{"compound": "adsorption of SiH4 on Ta-terminated θ-TaN(0001) (bare)", "system": "molecular adsorption, coverage 1.12 nm⁻²", "method": "vdW-DF2", "remark": "the same calculation in r2SCAN+rVV10 missed its lab check; the surface is metastable, as it has a lower form; at best metastable, as a reacted form is lower in r2SCAN+rVV10", "Ead (negative values indicate attraction to the surface) [eV]": -1.86}
{"compound": "NF3 adsorbed on hydroxylated monoclinic ZrO2(-111), with 4.5 bridging OH per nm²", "system": "coverage 0.75 per nm², intact", "method": "HSE06-D3//r2SCAN+rVV10", "remark": "not checked against measurements; at best metastable, as a reacted form is lower in r2SCAN+rVV10", "Ead (negative values indicate attraction to the surface) [eV]": -0.37}